At the DFT (r2SCAN) level, Ni₃Co₂ [R-3m, No. 166] shows a R at λ = 450 nm of 65 %, a R at λ = 550 nm of 63 %, a R at λ = 633 nm of 66 % and a R at λ = 650 nm of 67 %.
According to r²SCAN+rVV10, NbTaAgS₄ [P3m1, No. 156] has an EFG tensor eigenvalue Vzz for Ag of -11.0 ×10²¹ V/m², a silver electric field gradient (EFG) asymmetry parameter of 0.00, an EFG tensor eigenvalue Vzz for Ta of -9.93 ×10²¹ V/m², a tantalum electric field gradient (EFG) asymmetry parameter of 0.00, a modulus of the tantalum nuclear quadrupole coupling e²Qq/h of 761 MHz and a position of the highest-frequency peak in the tantalum NQR spectrum of 163 MHz.
According to DFT (r2SCAN), AuPt₂Sc [I-4m2, No. 119] has a Pt–Au nearest-neighbor distance of 2.81 Å and a Sc–Pt nearest-neighbor distance of 2.81 Å.
According to r²SCAN+rVV10 shifted to the HSE06 gap, SrPuH2Cl8 [C2/m] has a refractive index in the long-wavelength limit of 1.72, an electronic contribution to the dielectric constant of 2.96, an index of refraction at 589 nm of 1.76, a birefringence Δn at long wavelengths of 0.135, a birefringence (λ = 589 nm) of 0.151 and an E_onset (direct absorption, α = 1/μm) of 3.47 eV.
According to DFT (r2SCAN), Ga₄AuSc₅ [P4/mmm, No. 123] has a 3d-projected local density of states at the Fermi level per eV per scandium atom of 0.72, a 5d-projected local density of states at the Fermi level per eV per gold atom of 0.15, a 4s-projected local density of states at the Fermi level per eV per gallium atom of 0.036 and a 4p-projected local density of states at the Fermi level per eV per gallium atom of 0.17.
At the DFT (r2SCAN) level, AuPd₃Y₂Ge₄ [P-4m2, No. 115] shows a V/N of 18.7 A^3/atom.
According to DFT (r2SCAN), AuAgHf₄N₂ [Amm2, No. 38] has a R at λ = 450 nm of 51 %, a R at λ = 550 nm of 55 %, a R at λ = 633 nm of 56 % and a R at λ = 650 nm of 56 %.
According to r²SCAN+rVV10, ThCaNa₂Se₄ [P2/m, No. 10] has an electron effective mass along the b axis of 0.58 m0, an effective electron mass m*e (∥ [101]) of 0.59 m0 and an effective electron mass m*e (∥ [10−1]) of 3.6 m0.
According to DFT (r2SCAN), YPS [P4/nmm, No. 129] has a V/N of 19.4 A^3/atom.
At the r²SCAN+rVV10 level, palladium iodate [Pbca, No. 61] shows a hole effective mass along b of 2.4 m0 and a hole effective mass along [100] of 3.1 m0.
At the r²SCAN+U level, Ba₇FeB₆O₁₈ [R-3, No. 148] (remark: metallic, and in good metals electrons carry most of the heat) shows a K/μ of 2.54, a longitudinal sound velocity vL of 4.59 km/s, a transverse wave speed cT of 2.33 km/s, a Debye velocity of 2.61 km/s, a T_Debye of 317 K and a minimum lattice contribution to the thermal conductivity of 0.85 W m⁻¹ K⁻¹.
According to DFT (r2SCAN), Sc₆SbSe₃ [P2₁/m, No. 11] has a density of states at the Fermi level with spin-orbit coupling of 0.61 per eV per atom.